{"formula": "TlPbBi", "sg": "P3m1, No. 156", "xc": "r2SCAN+rVV10", "ΔHf [eV/atom]": 0.04}
{"formula": "KH4ClF4", "sg": "P2, No. 3", "xc": "r2SCAN+rVV10", "ΔHf [eV/atom]": -1.80}
{"formula": "ZnSO4", "sg": "I-4", "xc": "r²SCAN", "ΔHf [eV/atom]": -1.55, "measured": "ZnSO4 (Pnma): formation enthalpy -233.4 kcal/mol, or -1.687 eV/atom (291 K)"}
{"formula": "ZnP5S3", "sg": "P-1, No. 2", "xc": "r2SCAN+rVV10", "ΔHf [eV/atom]": -0.27}
{"formula": "Na2ZnGeSe4", "sg": "I-4, No. 82", "xc": "r2SCAN+rVV10", "ΔHf [eV/atom]": -0.85}
{"formula": "Ti3InN", "sg": "Pm-3m, No. 221", "xc": "GGA-PBEsol", "ΔHf [eV/atom]": -0.98}
{"formula": "NaAlF4", "sg": "Cmcm", "xc": "r²SCAN", "ΔHf [eV/atom]": -3.61}
{"formula": "VSiB", "sg": "Pnma, No. 62", "xc": "r²SCAN", "ΔHf [eV/atom]": -0.35}
{"formula": "HfSb2O6", "sg": "P3, No. 143", "xc": "r2SCAN+rVV10", "ΔHf [eV/atom]": -2.16}
{"formula": "HgTl4P2", "sg": "R-3m, No. 166", "xc": "r²SCAN", "ΔHf [eV/atom]": 0.14}
{"formula": "SrSbSeF", "sg": "P21/m, No. 11", "xc": "r2SCAN+rVV10", "ΔHf [eV/atom]": -2.25}
{"formula": "TiSeCl", "sg": "Pmmn, No. 59", "xc": "rev-vdW-DF2", "ΔHf [eV/atom]": -1.45}
{"formula": "CsRbAsP2", "sg": "Fmmm, No. 69", "xc": "r²SCAN", "ΔHf [eV/atom]": -0.57}
{"formula": "B1 TaC", "xc": "r²SCAN", "ΔHf [eV/atom]": -0.67, "measured": "formation enthalpy -142 kJ/mol (298 K)"}
{"formula": "ZrSiSe", "sg": "P4/nmm, No. 129", "xc": "r2SCAN+rVV10", "ΔHf [eV/atom]": -1.23}
{"formula": "InAlSiO4", "sg": "P21/c, No. 14", "xc": "r2SCANh", "ΔHf [eV/atom]": -2.69}